[PBEsol ΔSCF on r2SCAN+rVV10 geometries] amorphous SiO2 with 4.1 OH per nm², O atom (in C2H5OSb; bonded to C and Sb) of the adsorbed product of the step O-H* + O-Sb(OEt)2* → (O)2Sb(OEt)* + EtOH (earlier: Sb(OEt)3 binds at O-H and loses OEt as EtOH), coverage 0.69 per nm² (remark: its lab check passed, but had no case like this; one small patch, and a learned potential made the glass; the surface is metastable, as it has a lower form; the product may have lower forms; less sure, as electrons probably drifted into a level that the hole pulls down): core-level O 1s binding energy (from the vacuum level of the adsorbate-free surface, calibrated to one measured line) = 537.12 eV, core-level O 1s binding-energy shift (relative to the substrate's own line) = -1.04 eV
[r2SCAN+rVV10] Pt_5 cluster supported on bare rutile TiO2(110), lowest heaped or upright form (remark: depends on the slab's thickness): shortest Pt-Pt distance within the cluster = 2.56 Å, shortest distance to a surface O atom = 2.07 Å, net Bader charge on the cluster = 0.41 e, net Hirshfeld spin moment on the cluster = 0.0 μB, adhesion energy against the free cluster frozen in this shape (positive if bound) = 6.25 eV
[rev-vdW-DF2] the reaction Ti(N(CH3)2)2Cl2* → Ti(CH3NCH2)(N(CH3)2)Cl2* + H* on Si-terminated C54-TiSi2(111) precovered with 8.8 Cl per nm², 1.36 nm² cell (remark: this method missed its lab check on clean surfaces' barriers; the barrier may be too high, as the path starts above the reactants' lowest state; the surface itself rearranges; counts from the reactant's rearranged layer; the top may be too high, as its layer is in a higher form than the reactant's; the search may have missed a lower arrangement of the layer; may include a further rebuilding of the surface): energy of the transition state relative to the gas-phase reactant = 0.91 eV
[DD-r2SCAN + one-dimensional multiphonon theory with HSE06 coupling] monoclinic InGaZnO4 (space group No. 10), N(O)–Mg(Zn) center, with its cations ordered, on the O site with 2 Ga + 2 Zn neighbours at a mean 1.99 Å, net spin 2 μB at charge +3 and 1 μB at charge +2, in a metastable form at charge +3 (remark: one charge is never the lowest (negative U); the pair isn't bound at some charges; the repulsion is overstated; such values missed their lab check badly, and real capture can be far faster): direct multiphonon capture cross-section at 300 K (hole capture at charge +2) = 8.4e-23 cm²
[r2SCAN+rVV10//rev-vdW-DF2] net deposition reaction WCl5 (g) + 5⁄2 HCOOH (g) -> W (s) + 5⁄2 CO2 (g) + 5 HCl (g) (remark: this method missed its lab check, putting depositions too far uphill): electronic reaction energy = 0.94 eV, reaction free energy with each gas at 1 bar (200 °C) = -1.85 eV, reaction free energy with each gas at 1 bar (300 °C) = -2.33 eV, reaction free energy with each gas at 1 bar (400 °C) = -2.82 eV
[LC-ωPBE-D3(BJ)/SMD//B3LYP-D4 with no outer waters and a literature proton hydration energy] the aqueous equilibrium [Cu(C10H13N2O8)(H2O)]²⁻ ⇌ [Cu(C10H12N2O8)(H2O)]³⁻ + H⁺, ligand, in any protonation state: ethylenediaminetetraacetate (remark: the same calculation in ωB97M-V/SMD missed its lab check; the method's mean absolute error on like measurements is 4.1 log units): pKa at 25 °C = 12.4
[rev-vdW-DF2] the reaction C2H5* → CH3* + CH2* on Al-terminated Ni2Al3(10-11) (remark: not checked against measurements): reaction energy (each species adsorbed separately) = -0.41 eV
[DD-PBE0 on HSE06 geometries] alpha-Al2O3, Zr(Al)–Ca(Al) center, charge +1, spin 1/2, about C1 symmetry, nucleus: O with 4 Al at 1.87 to 2.19 Å and 1 O at 2.12 Å, with the most spin: isotropic ¹⁷O hyperfine coupling a = -66.2 MHz, axial ¹⁷O hyperfine coupling b (A∥ = a + 2b) = -83.8 MHz, quadrupole coupling eQVzz/h of ¹⁷O = -8.67 MHz, net spin on the atom (in its Voronoi cell) = 0.506 electrons
[r2SCAN+rVV10] amorphous SiOₓ with x = 1.5 (modelled as Si44O66), one NH3 molecule, at one cell's lowest site, centred 2.45 Å from the nearest atom of the undisturbed glass, closest contact N to Si 2.10 Å, at rest (remark: the glass is a bond-switching model): harmonic wavenumber of the guest with the glass held still (7th highest mode) = 670 cm-1, harmonic wavenumber of the guest with the glass held still (8th highest mode) = 640 cm-1, harmonic wavenumber of the guest with the glass held still (9th highest mode) = 290 cm-1, harmonic wavenumber of the guest with the glass held still (10th highest mode) = 220 cm-1, harmonic wavenumber of the guest with the glass held still (11th highest mode) = 180 cm-1, harmonic wavenumber of the guest with the glass held still (12th highest mode) = 160 cm-1
[PBE0-D3(BJ) on r2SCAN+rVV10 geometries] a-SnO2, reaction Sn-O + HBr → Sn-Br + H-O of one molecule with one Sn-O bond, at one 1.98 Å bond picked for a low product, with the attacked Sn bonded to 6 O, and the leaving O to 2 Sn at an angle of 125° to the bond (remark: a learned potential made the glass): computed gap of the cell at Γ (before the molecule comes) = 2.87 eV
[r2SCAN+rVV10] monolayer MoS2, after adsorbing 8.6 Cl per nm², 1.40 nm² cell (remark: a rebuilt layer, which a real surface needn't reach; its electronic state is in doubt): mean Bader charge before the modification (surface S bonded to 1 Cl of the added atoms) = -0.66 e, mean Bader charge after the modification (surface S bonded to 1 Cl of the added atoms) = -0.15 e, mean length of the intact back bonds to Mo before the modification (surface S bonded to 1 Cl of the added atoms) = 2.403 Å, mean length of the intact back bonds to Mo after the modification (surface S bonded to 1 Cl of the added atoms) = 2.370 Å
[PBEsol on HSE06 geometries] w-AlN, N(i)–Y(Al) center, charge +1, spin 1, about C1 symmetry, nucleus: Al with 4 N at 1.81 to 1.86 Å, 1.81 Å from the atom with the most spin: quadrupole coupling eQVzz/h of ²⁷Al = 11.0 MHz, net spin on the atom (in its Voronoi cell) = 0.033 electrons
[r2SCAN meta-GGA] Pd on Ti's site in amorphous TiSi, mean over sites (remark: not checked against measurements; a learned potential made the glass; some hops differ from the host atom's; other atoms move most in some hops; sites were chosen for an easy hop of the host's atom): activation energy of the vacancy hop relative to Ti's own (barrier difference less binding) = -0.56 eV
[r2SCAN ΔSCF] wurtzite GaN (space group P63mc), Ca on Ga's site next to interstitial Ga, charge 0, atom: N with 3 Ga at 1.89 Å and 1 Ca at 2.21 Å, 2.2 Å from the defect (remark: such values missed their lab check): core-level N 1s binding-energy shift (relative to the perfect crystal) = -0.92 eV, initial-state part of the N 1s shift (relative to the perfect crystal) = -1.04 eV, final-state (screening) part of the N 1s shift (relative to the perfect crystal) = 0.12 eV
[r2SCAN ΔSCF on r2SCAN+rVV10 geometries] pristine (-111) facet of m-HfO2, surface Hf atom (bonded to 5 O, and to Cl of the adsorbate; 0.8 Å below the adsorbate-free surface's top heavy atom) beside the adsorbed product of the step TiCl3* → TiCl2* + Cl* (earlier: TiCl4 dissociates at its bond to Cl), coverage 0.76 per nm² (remark: its lab check passed, but had no case like this; its calibration, in a metal, may not carry over; the product may have lower forms; less sure for a transition metal in a compound): core-level Hf 4f7/2 binding energy (from the vacuum level of the adsorbate-free surface, calibrated to one measured line) = 21.60 eV
[rev-vdW-DF2] AlH3(N(CH3)3) adsorbed on Ir(111) precovered with 1.9 hfac per nm², 1.61 nm² cell, hfac: hexafluoroacetylacetonate (remark: it may split as it lands): net Bader charge on the adsorbate = 1.59 e, work function change on adsorption = -1.25 eV, highest harmonic wavenumber of the adsorbate = 3058 cm-1
[HISS] an O vacancy near the interface of amorphous SiO2 on β-Ga2O3(010), 0.4 Å into the amorphous SiO2 from interface 1, at a site bonded to 2 Ga + 1 Si (remark: one site in one model; shallow levels aren't counted): stable charge with the Fermi level at the VBM of β-Ga2O3 = 2 e, stable charge with the Fermi level at the CBM of β-Ga2O3 = 0.00 e
[PBEsol on rescaled r2SCAN geometries] cubic Al (space group No. 225), P trapped at a vacancy, P next to 12 Al, including the vacancy's formation, P taken from PH3 with release of H2 (remark: not checked against measurements): solution energy (without zero-point energy) = 0.35 eV, solution energy (with zero-point energy from r2SCAN) = 0.13 eV
[r2SCAN on r2SCAN+rVV10 geometries] 180° polarization domain wall on (11-20) in wurtzite-structure Al0.583Lu0.417N, the armchair inversion boundary, one random arrangement of 240 sites (remark: not checked against measurements): wall energy = 187 mJ/m², mean barrier for the wall to move one step, held flat = 173 mJ/m²
[DFT (PBEsol)] hydroxylated monoclinic ZrO2(001), with 7.5 bridging OH per nm², band of the Mo-O stretch of O bonded to Mo (one mode per cell) at the reacting site after the step O-H* + MoO2Cl2 → O-MoO2Cl* + HCl, 1.1 nm² cell (remark: not checked against measurements; the product may have lower forms): infrared intensity (per cell, field normal to the surface) = 74 km/mol
[HISS] O vacancy in the near-interface region of amorphous Al2O3 on a single MoS2 layer, 6.2 Å into the amorphous Al2O3 from interface 1, total charge 0, reaction: the O vacancy + H2 → 2 H on its cations (remark: one path at one site in one model; may include a change elsewhere in the stack; not checked against measurements): energy of the initial state relative to the neutral site alone and H2 in the gas = 0.79 eV, energy of the final state relative to the neutral site alone and H2 in the gas = -2.22 eV
[r2SCAN+rVV10] free-standing (001) slab of polar orthorhombic (Pca21) ZrO2 with 6 cation layers, polar axis c, 1×2 cell, with 2 × (OH⁻ added on the positive face and H⁺ added on the negative face), doped with 2 Sm for Zr and 1 O vacancy per 53 Å² cell, dopants in the middle layers (remark: not checked against measurements; the doped film is only metastable; includes a rearrangement of a face; sensitive to the arrangement of H; its sign can depend on which middle layer the dopants took): change on doping in the vacuum-level step (polarization's positive face minus polarization's negative face) = -1.40 eV
[ωB97M-V/SMD//B3LYP-D4] second transition state of attack by aqueous HF with H3O⁺ on the ZrO2 model cluster Zr(OH)3-OZr(OH)3 (Zr–O cleavage pathway), 3 further explicit waters, etchant at 1 mol/L, its parts already together, a path on which the metal first binds the new group; at this point: 2 H transfers: Zr-O Wiberg bond order (bond to the leaving group) = 0.85, intrinsic atomic orbital charge on the central Zr = 1.77 e, intrinsic atomic orbital charge on the leaving O = -0.84 e
[HSE06-D3(BJ)//r2SCAN+rVV10] clean Si(001)-(2×1) surface, reaction H2S(g) → SH* + H* (dissociative adsorption) at facing atoms of two dimer rows (bare Si and bare Si), 2.36 nm² cell (remark: r2SCAN+rVV10 missed its lab check on barriers; a state with two lone dangling bonds may have a lower, spin-polarized form): activation barrier (from the adsorbed state) = 0.29 eV, transition-state energy (relative to the separated reactants) = -0.80 eV, reverse barrier = 1.60 eV